Simulation summary

Au6ZnSb (P4/mmm) by DFT (r2SCAN) -> CIELAB lightness 86, CIELAB red-green coordinate a* 2, CIE 1976 b* coordinate 7, C* (CIELAB color) 7
orthorhombic Ta2RhAu (Pmmm, no. 47) by DFT (r2SCAN) -> CIELAB lightness 81, CIELAB red-green coordinate a* -1, CIE 1976 b* coordinate 7, C* (CIELAB color) 7
tetragonal Ba2Au4ZnGe3 (P-4m2, no. 115) by DFT (r2SCAN) -> CIELAB lightness 79, CIELAB red-green coordinate a* -5, CIE 1976 b* coordinate 4, C* (CIELAB color) 6
cubic Zr3NbN (Pm-3m, no. 221) by DFT (r2SCAN) -> CIELAB lightness 79, CIELAB red-green coordinate a* 3, CIE 1976 b* coordinate 1, C* (CIELAB color) 3